Calculated properties

Crystal & Space group & System & Functional & Remark & Result \\
\hline
orthorhombic Ni$_4$PdPt$_3$ & Pmm2 & - & PET-OMat-S (machine-learned potential) & - & lowest optical phonon at the zone centre (negative if imaginary) 47.94 cm⁻¹ \\
alpha-UNa$_2$O$_4$ & - & [100]–[010] shear strain: +4.5% & HSE06 & - & calculated smallest direct gap 3.884 eV \\
tetragonal GaZnAg$_2$Pd$_4$ & P4/mmm & constrained to the Pd$_4$Ag$_2$ZnHg lattice & PET-MAD-S 1.6 (machine-learned potential) & - & bulk modulus 89 GPa \\
MgSe2 & P-3m1 & - & LDA & doubtful & density of states within about 0.2 eV of the Fermi level 0.643 states/eV per atom \\